Within r2SCAN+rVV10, Co<sub>4</sub>Sb<sub>9</sub>As<sub>3</sub> (space group R3) is found to have a net moment of 0.00 μB/atom.

Sn<sub>3</sub>Cd<sub>3</sub>Cu<sub>2</sub>Rb<sub>10</sub>Sb<sub>2</sub> (space group Cmcm) was studied in r2SCAN meta-GGA, where its shear modulus equals 6 GPa and its Young's modulus equals 15 GPa.

Within derived from AMSET without the carriers' screening of phonons (r2SCAN's bands fitted to HSE06's, with spin-orbit coupling), and from the phonons' Boltzmann equation (r2SCAN+rVV10), BaSe<sub>2</sub> (space group C2/c) (temperature: 300) is found to have a peak figure of merit with electrons at 600 K for the lattice scaled from 300 K of 1.48.

Mg7ZnO8 (space group P4/mmm) (temperature: 300) was studied in r2SCAN meta-GGA, where its lattice thermal conductivity in its best direction at 300 K by the Boltzmann equation in r2SCAN equals 27.04 W/(m K), its mean lattice thermal conductivity with one isotope of each element at 300 K by the Boltzmann equation in r2SCAN equals 25.70 W/(m K), its share of the heat-carrying phonons' scattering that is by four-phonon collisions at 300 K by the Boltzmann equation in r2SCAN equals 6.4 %, its free path beyond which half of the heat is carried at 300 K by the Boltzmann equation in r2SCAN equals 64.6 nm, its lattice thermal conductivity along a at 300 K by the Boltzmann equation in r2SCAN equals 27.04 W/(m K) and its lattice thermal conductivity along b at 300 K by the Boltzmann equation in r2SCAN equals 27.04 W/(m K).

Within Eliashberg theory (on r2SCAN's linear response, with PBEsol's spin-orbit correction), Ge<sub>2</sub>Te<sub>3</sub> (space group P6<sub>3</sub>/mmc) (spin-orbit: if heavy) is found to have a coherence length without defects in r2SCAN, with any correction for spin-orbit coupling of 848 nm and a product of λ and the phonons' mean square energy in r2SCAN, with any correction for spin-orbit coupling of 61 meV².

In<sub>9</sub>O<sub>8</sub> (space group Fm-3m) was studied in r2SCAN, for the best-conducting or the mean polarisation (remark: above a zero of ε1 at 1.39 eV that is too damped to count), where its energy of the lowest plasmon for the best-conducting or the mean polarisation equals 5.62 eV.

Within vdW-DF-cx, SnAu<sub>4</sub> (space group R-3m) is found to have a density of 16.34 g/cm³, an energy above competing phases of 46 meV/atom and a states at Fermi level of 0.29 per eV per atom.

KVO2 (space group C2/m) was studied in r2SCAN+U, where its calculated band gap equals 0.87 eV.